First-principles data

* FeCoPtNi (space group Pmmm): LDA (remark: doubtful: it includes the strain energy of another functional's geometry) E_f -0.09 eV atom⁻¹
* Sr₂CrHfO₆ (space group Fm3̄m): r2SCAN E_f -3.19 eV atom⁻¹
* Cs2TlMnH6 (space group Fm-3m): PBEsol E_f -0.03 eV atom⁻¹
* VTaNbC₃ (space group P3m1): PBE (remark: doubtful: it includes the strain energy of another functional's geometry) E_f -0.56 eV atom⁻¹
* HgZnSSe (space group R3m): PET-OMAD-S (machine-learned potential) E_f -0.43 eV atom⁻¹
* Bi₂S₃, two-dimensional (2D) nanosheet: PBE E_f -0.35 eV atom⁻¹
* Al₃Ga₂P₃Sb₂ (space group R3m): PBE E_f -0.32 eV atom⁻¹
* TaWO₄ (space group Pmn2₁): PBE E_f -2.20 eV atom⁻¹
* Tl₂Ga₂SeTe₃ (space group Fmm2): PBE (remark: doubtful: it includes the strain energy of another functional's geometry) E_f -0.39 eV atom⁻¹
* Na6CdBr8 (space group Fm-3m): PBEsol E_f -1.54 eV atom⁻¹
* CdHg₂Se₃ (space group Imm2): MACE-MPA-0 (machine-learned potential) E_f -0.35 eV atom⁻¹
* Ti₅MoAl₁₀ (space group P4mm): PET-OMat-S (machine-learned potential) E_f -0.39 eV atom⁻¹